Compound	Space group	Method	Remark	Result
Fe₂RuO₆	P4₂/mnm, no. 136	r2SCAN+U	-	maximum local magnetic moment 3.86 μB; Js 0.00 T; magnitude of the spin polarisation P at the Fermi energy 0.00 %; magnetic energy difference ΔE = E_other − EFM (lowest-energy other order) -37 meV per magnetic atom
Ba₃IrO₅	C2/c, no. 15	r²SCAN	the magnetic order is undecided	maximum local magnetic moment 0.47 μB; Js 0.03 T; magnetic energy difference ΔE = E_other − EFM (lowest-energy other order) 0.0 meV per magnetic atom
MnCo2As	Fm-3m	r²SCAN	-	maximum local magnetic moment 3.43 μB; Js 1.48 T; magnitude of the spin polarisation P at the Fermi energy 100 %; magnetic energy difference ΔE = E_other − EFM (lowest-energy other order) 224 meV per magnetic atom
Ba₂Ti₅O₉	Pmm2, no. 25	r2SCAN+U	-	maximum local magnetic moment 0.68 μB; Js 0.00 T; magnetic energy difference ΔE = E_other − EFM (lowest-energy other order) -50 meV per magnetic atom
EuTa₂S₆	Pbcn, no. 60	r²SCAN	-	maximum local magnetic moment 6.68 μB; Js 0.41 T; magnetic energy difference ΔE = E_other − EFM (lowest-energy other order) 2 meV per magnetic atom
Fe₂O(SO₄)₂·8H₂O	P1̄, no. 2	r2SCAN+U	-	maximum local magnetic moment 3.73 μB; Js 0.00 T; magnetic energy difference ΔE = E_other − EFM (lowest-energy other order) -184 meV per magnetic atom
La₂FeTe₄	P1̄, no. 2	r2SCAN+rVV10	-	maximum local magnetic moment 3.32 μB; Js 0.00 T; magnetic energy difference ΔE = E_other − EFM (lowest-energy other order) -39 meV per magnetic atom
CuZnCoFeS4	P2	r2SCAN+rVV10	-	maximum local magnetic moment 3.43 μB; Js 0.00 T; magnetic energy difference ΔE = E_other − EFM (lowest-energy other order) -242 meV per magnetic atom
YNi₂Pd₄	Cmmm, no. 65	GGA-PBEsol	the magnetic order is undecided	maximum local magnetic moment 0.74 μB; Js 0.18 T; magnitude of the spin polarisation P at the Fermi energy 69 %; magnetic energy difference ΔE = E_other − EFM (lowest-energy other order) 0.0 meV per magnetic atom
Tb₂FeCoSi₂	Pmn2₁, no. 31	r²SCAN	4f moments left out	maximum local magnetic moment 2.49 μB; Js 0.00 T; magnitude of the spin polarisation P at the Fermi energy 0.00 %
TiV2O4	P-3m1	r2SCAN+U	-	maximum local magnetic moment 2.21 μB; Js 0.00 T; magnetic energy difference ΔE = E_other − EFM (lowest-energy other order) -204 meV per magnetic atom
MnInO(AsO₄)	C2/c, no. 15	r2SCAN+U+rVV10	-	maximum local magnetic moment 4.18 μB
Li2FeF4	Cmcm	r2SCAN+U	-	maximum local magnetic moment 3.50 μB; Js 0.00 T; magnetic energy difference ΔE = E_other − EFM (lowest-energy other order) -1 meV per magnetic atom
SrCuCrF6	P21	r2SCAN+U	the magnetic order is undecided	maximum local magnetic moment 2.38 μB; Js 0.00 T; magnetic energy difference ΔE = E_other − EFM (lowest-energy other order) 0.0 meV per magnetic atom
Pd₂Ir₂S₅	P1, no. 1	r2SCAN+rVV10	the magnetic order is undecided	maximum local magnetic moment 0.33 μB; Js 0.00 T; magnitude of the spin polarisation P at the Fermi energy 6 %; magnetic energy difference ΔE = E_other − EFM (lowest-energy other order) -4 meV per magnetic atom
LaHfFe₂	Pmm2, no. 25	r²SCAN	the magnetic order is undecided	maximum local magnetic moment 2.71 μB; Js 0.00 T; magnitude of the spin polarisation P at the Fermi energy 0.00 %; magnetic energy difference ΔE = E_other − EFM (lowest-energy other order) 0.0 meV per magnetic atom
Gd3Ni2Pb	I4cm	r²SCAN	the magnetic order is undecided	maximum local magnetic moment 7.33 μB; Js 0.00 T; magnitude of the spin polarisation P at the Fermi energy 0.00 %; magnetic energy difference ΔE = E_other − EFM (lowest-energy other order) -2 meV per magnetic atom
Ti₂Zn₃Si	P4mm, no. 99	r²SCAN	-	maximum local magnetic moment 0.56 μB; Js 0.00 T; magnitude of the spin polarisation P at the Fermi energy 0.00 %; magnetic energy difference ΔE = E_other − EFM (lowest-energy other order) -14 meV per magnetic atom
Lu₄FeCo₃C₄	P4̄m2, no. 115	GGA-PBEsol	-	maximum local magnetic moment 0.84 μB; Js 0.00 T; magnitude of the spin polarisation P at the Fermi energy 0.00 %; magnetic energy difference ΔE = E_other − EFM (lowest-energy other order) -7 meV per magnetic atom
TiNb₂O₄	P1̄, no. 2	r2SCAN+U	-	maximum local magnetic moment 0.72 μB; Js 0.00 T; magnitude of the spin polarisation P at the Fermi energy 0.00 %
LiMgSc₃V₂N₆	R3m, no. 160	r²SCAN	-	maximum local magnetic moment 1.39 μB; Js 0.01 T; magnitude of the spin polarisation P at the Fermi energy 43 %; magnetic energy difference ΔE = E_other − EFM (lowest-energy other order) -97 meV per magnetic atom
Fe₄GeP₃	Pm, no. 6	r²SCAN	-	maximum local magnetic moment 1.46 μB; Js 0.00 T; magnitude of the spin polarisation P at the Fermi energy 0.00 %; magnetic energy difference ΔE = E_other − EFM (lowest-energy other order) -67 meV per magnetic atom
NbNi₃Se₅	Pmn2₁, no. 31	r2SCAN+rVV10	-	maximum local magnetic moment 1.01 μB; Js 0.00 T; magnitude of the spin polarisation P at the Fermi energy 0.00 %
SrMo2O4	Pmmn	r²SCAN	the magnetic order is undecided	maximum local magnetic moment 0.13 μB; Js 0.00 T; magnitude of the spin polarisation P at the Fermi energy 0.00 %; magnetic energy difference ΔE = E_other − EFM (lowest-energy other order) -0.7 meV per magnetic atom